BaSr4Mo5O15 in P4/mmm by r2SCAN+U -> nearest neighbours (Mo–O) 1.89 Å, nearest neighbours (Sr–O) 2.75 Å, nearest neighbours (Ba–O) 2.87 Å
C14H16N4O4Sn in P-1 by r2SCAN+rVV10 -> nearest neighbours (H–C) 1.08 Å, nearest neighbours (N–N) 1.28 Å, nearest neighbours (N–O) 1.28 Å, nearest neighbours (C–C) 1.39 Å, nearest neighbours (Sn–C) 2.12 Å